Formula & Space group & System & Functional & Remark & Result & observed \\
\hline
TlFeO3 & R-3c & -1% isotropic strain within the (10-10) plane & DFT-PBE & - & unit-cell parameter c 13.13 Å; D_calc 9.125 g/cc; average nearest-neighbor distance 2.018 Å; minimum distance from O to its nearest neighbors 1.955 Å; longest O bond length in the first coordination shell 1.986 Å; εzz (z normal to the (10-10) plane) 0.844 % & - \\
Fe2Mo & P63/mmc & +3% isotropic strain within the (10-10) plane & DFT-PBEsol & doubtful & unit-cell parameter c 7.863 Å; D_calc 9.431 g/cc; average nearest-neighbor distance 2.406 Å; minimum distance from Fe to its nearest neighbors 2.238 Å; longest Fe bond length in the first coordination shell 2.417 Å; εzz (z normal to the (10-10) plane) -1.981 % & unstrained Fe2Mo (C14, P63/mmc): a = 4.73, c = 7.72 Å \\
HfCoNiSi2 & I-4m2 & +0.75% biaxial strain in the (100) plane & DFT-PBEsol & - & unit-cell parameter c 9.702 Å; D_calc 8.869 g/cc; average nearest-neighbor distance 2.360 Å; minimum distance from Co to its nearest neighbors 2.237 Å; longest Co bond length in the first coordination shell 2.243 Å; εzz (z normal to the (100) plane) -0.749 % & - \\
BaPbSn2O6 & P4/mmm & +0.5% uniaxial strain along [100] & DFT-PBEsol & - & unit-cell parameter c 8.194 Å; D_calc 8.116 g/cc; average nearest-neighbor distance 2.217 Å; minimum distance from Sn to its nearest neighbors 2.027 Å; longest Sn bond length in the first coordination shell 2.070 Å; mean strain normal to the load axis -0.122 % & - \\
ordered ZnS0.8Se0.2 & R3m & uniaxial strain ∥ [11-20]: -0.75% & DFT-PBE & - & unit-cell parameter c 47.80 Å; D_calc 4.268 g/cc; average nearest-neighbor distance 2.366 Å; minimum distance from Zn to its nearest neighbors 2.348 Å; longest Zn bond length in the first coordination shell 2.483 Å; mean strain normal to the load axis 0.215 % & - \\
GdScTe2 & R-3m & -1.6% uniaxial strain along [1-100] & DFT-PBEsol & - & unit-cell parameter c 20.87 Å; D_calc 7.133 g/cc; average nearest-neighbor distance 2.946 Å; minimum distance from Gd to its nearest neighbors 3.059 Å; longest Gd bond length in the first coordination shell 3.063 Å; mean strain normal to the load axis 0.624 % & - \\
AuGaSe2 & P3m1 & under 1 GPa pressure & DFT-PBE & doubtful & unit-cell parameter c 6.730 Å & - \\
In7PAs6 & R3 & +3% isotropic strain within the (11-20) plane & DFT-PBEsol & - & unit-cell parameter c 10.81 Å; D_calc 5.284 g/cc; average nearest-neighbor distance 2.625 Å; minimum distance from In to its nearest neighbors 2.573 Å; longest In bond length in the first coordination shell 2.687 Å; εzz (z normal to the (11-20) plane) -2.183 % & - \\
NbMoO5 & I4mm & - & DFT (r2SCAN) & doubtful & unit-cell parameter c 9.317 Å; average nearest-neighbor distance at the 5-coordinate Nb site 1.927 Å & - \\
MnTe & P63/mmc & +1% isotropic strain within the (11-20) plane & DFT-PBEsol & doubtful & unit-cell parameter c 6.303 Å & unstrained MnTe (NiAs type, P63/mmc): a = 4.12, c = 6.69 Å \\
AlB2N3 & P-6m2 & under 2 GPa pressure & PBE+D3(BJ) & doubtful & unit-cell parameter c 18.95 Å; volume strain εV -6.581 % & - \\
AgBiS2 & R-3m & +2.4% uniaxial strain along [11-20] & DFT-PBEsol & - & unit-cell parameter c 18.27 Å; D_calc 7.411 g/cc; average nearest-neighbor distance 2.714 Å; minimum distance from Bi to its nearest neighbors 2.824 Å; longest Bi bond length in the first coordination shell 2.838 Å; mean strain normal to the load axis -0.922 % & unstrained AgBiS2 (matildite, P-3m1): density 6.99 g/cm³ (calculated from cell, X-ray); unstrained AgBiS2 (β, matildite, R-3m): a = 4.07, c = 19.06 Å \\
Ba2SrHf3O9 & P4/mmm & - & DFT-PBE & doubtful & unit-cell parameter c 12.54 Å & - \\
HfMoCN & P3m1 & - & DFT (r2SCAN) & doubtful & unit-cell parameter c 5.511 Å; average nearest-neighbor distance at the 6-coordinate Hf site 2.270 Å & - \\
Sn3CuO4 & P4mm & -0.8% isotropic strain within the (100) plane & PBE+D3(BJ) & - & unit-cell parameter c 4.599 Å; D_calc 6.003 g/cc; average nearest-neighbor distance 2.062 Å; minimum distance from Cu to its nearest neighbors 1.959 Å; longest Cu bond length in the first coordination shell 1.959 Å; εzz (z normal to the (100) plane) 0.169 % & - \\
Y2CuGa8 & P4/mmm & uniaxial strain ∥ [100]: +1% & DFT (r2SCAN) & - & unit-cell parameter c 10.87 Å; D_calc 6.550 g/cc; average nearest-neighbor distance 2.755 Å; minimum distance from Cu to its nearest neighbors 2.517 Å; longest Cu bond length in the first coordination shell 2.538 Å; mean strain normal to the load axis -0.261 % & - \\
2H-SiC & - & -0.8% isotropic strain within the (10-10) plane & DFT-PBEsol & - & unit-cell parameter c 5.017 Å; D_calc 3.245 g/cc; average nearest-neighbor distance 1.878 Å; minimum distance from Si to its nearest neighbors 1.878 Å; longest Si bond length in the first coordination shell 1.888 Å; εzz (z normal to the (10-10) plane) 0.282 % & unstrained SiC (2H wurtzite, P63mc): density 3.2 g/cm³ (single crystal, X-ray density, X-ray diffraction); unstrained SiC (2H, P63mc): a = 3.076, c = 5.058 Å \\
SnGeSb4Te8 & R-3m & -0.8% uniaxial strain along [11-20] & rVV10 & - & unit-cell parameter c 83.71 Å; D_calc 6.067 g/cc; average nearest-neighbor distance 3.082 Å; minimum distance from Te to its nearest neighbors 3.049 Å; longest Te bond length in the first coordination shell 3.251 Å & - \\
VFe2Sn & I4/mmm & +1.5% isotropic strain within the (100) plane & DFT-PBE & - & unit-cell parameter c 5.947 Å; D_calc 8.403 g/cc; average nearest-neighbor distance 2.595 Å; minimum distance from V to its nearest neighbors 2.590 Å; longest V bond length in the first coordination shell 3.058 Å; εzz (z normal to the (100) plane) -1.167 % & - \\
Pd8PI & P-4 & uniaxial strain ∥ [110]: -1% & DFT-PBE & - & unit-cell parameter c 5.929 Å; D_calc 10.14 g/cc; average nearest-neighbor distance 2.405 Å; minimum distance from Pd to its nearest neighbors 2.345 Å; longest Pd bond length in the first coordination shell 2.421 Å; mean strain normal to the load axis 0.401 % & - \\
ordered Ta0.25Nb0.75N & P-6m2 & uniaxial strain ∥ [11-20]: +1.6% & DFT-PBE & - & unit-cell parameter c 11.13 Å; D_calc 9.899 g/cc; average nearest-neighbor distance 2.206 Å; minimum distance from Nb to its nearest neighbors 2.205 Å; longest Nb bond length in the first coordination shell 2.234 Å; mean strain normal to the load axis -0.390 % & - \\
Cu2InGaO4 & P-3m1 & +0.8% isotropic strain within the (10-10) plane & DFT-PBE & - & unit-cell parameter c 11.74 Å; D_calc 6.044 g/cc; average nearest-neighbor distance 1.929 Å; minimum distance from O to its nearest neighbors 1.867 Å; longest O bond length in the first coordination shell 2.091 Å; εzz (z normal to the (10-10) plane) -0.798 % & - \\
Cu2ZnO4 & I41/amd & - & DFT-PBEsol & doubtful & unit-cell parameter c 10.48 Å & - \\
PdNi2Si3 & P4mm & -2% uniaxial strain along [100] & DFT (LDA) & - & unit-cell parameter c 14.35 Å; D_calc 7.080 g/cc; average nearest-neighbor distance 2.315 Å; minimum distance from Pd to its nearest neighbors 2.400 Å; longest Pd bond length in the first coordination shell 2.761 Å; mean strain normal to the load axis 0.962 % & - \\